DFT results

PBEsol (partly with r²SCAN force constants) + T-matrix and Boltzmann transport gives the point defect Ta_Ga in GaInZnO4 (R3m, no. 160) (ordered structure, charge state +2, phonon-carrier scattering neglected, defect concentration 1×10²⁰ cm⁻³, directionally averaged) (remark: the same calculation in r2SCAN missed its lab check on dopants that give free carriers; the defect's scattering is probably a little low; the real, disordered material conducts heat much less well) a lattice thermal conductivity at 300 K (free paths limited by boundaries to 20 nm) of 4.64 W/(m K), a lattice thermal conductivity at 300 K (free paths limited by boundaries to 100 nm) of 7.80 W/(m K) and a lattice thermal conductivity at 300 K (free paths limited by boundaries to 1000 nm) of 13.0 W/(m K).
r²SCAN+rVV10 predicts that the reaction 1/2 H2(g) → H(surface) on 4H-SiC(0001), with one H on each top Si atom, after adsorbing 12.2 H per nm² (A = 0.98 nm² per surface cell) (remark: this method missed its lab check on metals; a rebuilt layer, which a real surface needn't reach; on the hexagonally stacked one of this polytype's two terraces) has a mean reaction energy (from zero up to this coverage) of 0.20 eV and a mean reaction energy (from 8.1 per nm² up to this coverage) of 0.29 eV.
transition-state theory on r²SCAN+rVV10 predicts that the reaction RuCp2 → C10H9Ru* + H* (by C-H scission; RuCp2 = bis(cyclopentadienyl)ruthenium) at a full inhibitor layer of acetylacetone (enol) (bound by Hacac → C5H7O2* + ½ H2; 2.5 per nm²) on bare Ru(0001) (1.57 nm² cell, gas at 10 Pa) (remark: not checked against measurements; the inhibitors move aside, over an unknown barrier; with estimated vibrations) has a Arrhenius activation energy of the reaction from the adsorbed state (250 °C) of 1.23 eV, a log10 of the prefactor of the reaction from the adsorbed state in s⁻¹ (250 °C) of 12.1, a log10 of the rate constant of the reaction from the adsorbed state in s⁻¹ (250 °C) of 0.2, a log10 of the reverse rate constant in s⁻¹ (250 °C) of 9.6 and a log10 of the reaction probability per collision (250 °C) of -9.2.
LAK on r²SCAN geometries gives a Zn atom (with a share of the trapped electrons; neighbours O at 1.94, 2.02 and 2.02 Å; nearest metal In at 2.66 Å; 1.62 Å from the defect) at an O vacancy (charge 0; the missing O was bonded to 1 In, 1 Ga and 2 Zn; nearest metals Zn at 1.6 Å, In at 1.9 Å, Zn at 2.3 Å, Ga at 2.5 Å and Zn at 3.2 Å) in In-Ga-Zn oxide (amorphous, 1:1:2 metal atomic ratio) (remark: such values missed their lab check; a learned potential made the glass; it may ionize in a larger cell; includes a lasting rearrangement of the glass; the sign means little, as η is near 1) a quadrupole coupling C_Q of ⁶⁷Zn of -14.8 MHz and a field-gradient asymmetry η of 0.96.
B2GP-PLYP-D3(BJ)//ωB97X-D3(BJ) gives the gas-phase ion-pair formation e⁻ + GeCl3(OtBu) → GeCl2(OtBu)⁺ + Cl⁻ + e⁻ (remark: not checked against measurements) a thermochemical threshold energy at 0 K of 7.97 eV.
rev-vdW-DF2 predicts that adsorbed SiClOH on the Mo–Si-terminated t-MoSi2(110) surface (t = tetragonal) has a net Bader charge on the adsorbate of -0.10 e, a work function change on adsorption (one adsorbate per 1.25 nm²) of -0.12 eV and a highest harmonic wavenumber of the adsorbate of 3691 cm-1.
r2SCAN gives the Σ65 (810)[001] symmetric tilt grain boundary in fcc Ir a radius of the largest interstitial hole, to the nearest nucleus of 2.39 Å.
r2SCAN predicts that an In atom (bonded to 5 O; 3.81 Å from the defect) at an O vacancy (charge 0; the missing O was bonded to 3 In and 1 Zn; nearest metals In at 1.8 Å, Zn at 1.8 Å, In at 2.5 Å, In at 3.1 Å and Zn at 3.6 Å) in In-Ga-Zn oxide (amorphous, 4:2:3 metal atomic ratio) (remark: such values missed their lab check, which had only other elements; a learned potential made the glass) has a quadrupole coupling C_Q of ¹¹⁵In of 270 MHz and a field-gradient asymmetry η of 0.59.
rev-vdW-DF2//r²SCAN+rVV10 predicts that the reaction Al* + 3 F* + 2 Hhfac(g) → Al vacancy + AlF(hfac)2(g) + 2 HF(g) at a top Al atom (originally bonded to 5 F) on amorphous AlF3 model (A = 1.39 nm² per surface cell) (remark: r2SCAN+rVV10 missed its lab check on which materials etch; one site of one small amorphous model) has an overall reaction energy per atom removed of 2.86 eV.
one-shot HSE06 on r²SCAN+rVV10 orbitals and geometries predicts that a free-standing (100) film of 3 cation layers cut from body-centred tetragonal (P42/mnm) GaN (5.5 x 5.5 x 3.2 Å reference cell for hkl, uncovered surfaces) (remark: not checked against measurements) has a surface energy (mean of both faces) of 1.17 J/m2, an energy relative to the bulk wurtzite (P63mc) phase of 529.4 meV per cation and an energy of the crystal that it was cut from relative to the bulk wurtzite (P63mc) phase of 104.0 meV per cation.
DD-PBE0 on HSE06 geometries predicts that P_Si-N_O in alpha-quartz SiO2 (charge +1, spin 1/2, about C1 symmetry, nucleus: O with 1 P at 1.53 Å and 1 Si at 1.67 Å, 2.52 Å from the atom with the most spin) has an isotropic ¹⁷O hyperfine coupling a of -17.5 MHz, an axial ¹⁷O hyperfine coupling b (A∥ = a + 2b) of -6.55 MHz, a quadrupole coupling eQVzz/h of ¹⁷O of -7.44 MHz and a net spin on the atom (in its Voronoi cell) of 0.033 electrons.
scalar-relativistic r²SCAN gives a single gas-phase pair of neutral Mo and Pt atoms (lowest electronic state identified) an energy of the next electron configuration found above the lowest (0.4 Å apart) of 0.01 eV, an energy of the next electron configuration found above the lowest (0.45 Å apart) of 0.30 eV, an energy of the next electron configuration found above the lowest (0.5 Å apart) of 0.57 eV, an energy of the next electron configuration found above the lowest (0.6 Å apart) of 0.18 eV, an energy of the next electron configuration found above the lowest (0.7 Å apart) of 0.07 eV and an energy of the next electron configuration found above the lowest (0.8 Å apart) of 0.19 eV.
rev-vdW-DF2 predicts that the reaction (EtCp)* + O* → cyclo[C(CHCH3)CHCHCHCH]* + OH* on Rh(211) (remark: not checked against measurements) has a reaction energy (each species adsorbed separately) of -0.47 eV.
ωB97M(2)//PBE0-D3(BJ) gives the gas-phase reaction Hf(vinyl)(OMe)3 → HfH(OMe)3 + C2H2 (remark: not checked against measurements) a reaction enthalpy at 298 K of 173.7 kJ/mol.
ωB97M-V/SMD//B3LYP-D4 predicts that the aqueous cleavage of the B-O bond of B(OH)2-OSi(OH)3 (a cluster model of borosilicate glass) by F⁻ with NH4⁺ (microsolvated by 3 additional H2O, c(preassociated etchant) = 1 mol/L, associative path) (remark: this method missed its lab check; the change with temperature is unreliable) has a Gibbs energy barrier at 80 °C (largest rise from the reactants or any minimum reached first) of 68.7 kJ/mol and a log10 of the Eyring rate per bond in s⁻¹ (80 °C, 1 mol/L of preassociated etchant) of 2.7.
r²SCAN on r²SCAN+rVV10 geometries gives an N atom (bonded to 3 Cu of the surface) of adsorbed atomic N on clean (111) surface of copper (surface concentration Γ = 1.14 nm⁻²) a Bader charge of N (ground state) of -0.91 e, a Bader charge of N (with the core hole, counting its charge) of -1.02 e and an adsorbate's gain of Bader electrons with the core hole (which overstates the charge transfer) of 1.11.